Calculated properties

* tetragonal Ga2Ir2BaB (P4/mmm, no. 123): r²SCAN interband ε2 (0.5 eV) 11, interband ε2 (0.75 eV) 10, interband ε2 (1 eV) 14, interband ε2 (1.25 eV) 16, interband ε2 (1.5 eV) 15, interband ε2 (2 eV) 17
* rhombohedral Ni7Sr3B2 (R-3m, no. 166): r²SCAN interband ε2 (0.5 eV) 69, interband ε2 (0.75 eV) 60, interband ε2 (1 eV) 35, interband ε2 (1.25 eV) 27, interband ε2 (1.5 eV) 26, interband ε2 (2 eV) 15
* YbPdGa (Pnma): r²SCAN interband ε2 (0.5 eV) 93, interband ε2 (0.75 eV) 77, interband ε2 (1 eV) 41, interband ε2 (1.25 eV) 27, interband ε2 (1.5 eV) 21, interband ε2 (2 eV) 14
* V12MoGe3 (Pmmm): r²SCAN interband ε2 (0.5 eV) 124, interband ε2 (0.75 eV) 79, interband ε2 (1 eV) 61, interband ε2 (1.25 eV) 51, interband ε2 (1.5 eV) 42, interband ε2 (2 eV) 28
* tetragonal BiAu4Ba2Sb3 (P-4m2, no. 115): r2SCAN+rVV10 interband ε2 (0.5 eV) 29, interband ε2 (0.75 eV) 26, interband ε2 (1 eV) 16, interband ε2 (1.25 eV) 13, interband ε2 (1.5 eV) 15, interband ε2 (2 eV) 18
* orthorhombic AlAg2Ca (Pnma, no. 62): r²SCAN interband ε2 (0.5 eV) 47, interband ε2 (0.75 eV) 50, interband ε2 (1 eV) 49, interband ε2 (1.25 eV) 36, interband ε2 (1.5 eV) 29, interband ε2 (2 eV) 19
* monoclinic AlIrZr2 (P21/m, no. 11): r²SCAN interband ε2 (0.5 eV) 56, interband ε2 (0.75 eV) 36, interband ε2 (1 eV) 31, interband ε2 (1.25 eV) 32, interband ε2 (1.5 eV) 27, interband ε2 (2 eV) 19
* monoclinic GaPdNi (Cm, no. 8): r²SCAN interband ε2 (3 eV) 10, interband ε2 (5 eV) 7.5
* Y3Al4Si6 (P-3m1): r²SCAN interband ε2 (0.5 eV) 45, interband ε2 (0.75 eV) 28, interband ε2 (1 eV) 19, interband ε2 (1.25 eV) 16, interband ε2 (1.5 eV) 16, interband ε2 (2 eV) 20
* monoclinic BiPt2Sr2 (C2/c, no. 15): r2SCAN+rVV10 interband ε2 (0.5 eV) 27, interband ε2 (0.75 eV) 16, interband ε2 (1 eV) 19, interband ε2 (1.25 eV) 18, interband ε2 (1.5 eV) 16, interband ε2 (2 eV) 17
* monoclinic CoGe (C2/m): r²SCAN interband ε2 (3 eV) 11, interband ε2 (5 eV) 16
* orthorhombic Pt4MgYSi2 (Amm2, no. 38): r²SCAN interband ε2 (0.5 eV) 39, interband ε2 (0.75 eV) 27, interband ε2 (1 eV) 18, interband ε2 (1.25 eV) 19, interband ε2 (1.5 eV) 22, interband ε2 (2 eV) 16